First-principles data

When a 2D slab of SnMgO2 (uniaxial Δa/a_0 = +3%, with a the shortest lattice vector) is calculated with HSEsol, the theoretical smallest direct gap is 3.870 eV.